Calculated properties

According to HSE06@PBE, the (010) surface of InGaAlAs3 [Imm2] (10.4 Å film) has an electron affinity χ of 3.90 eV.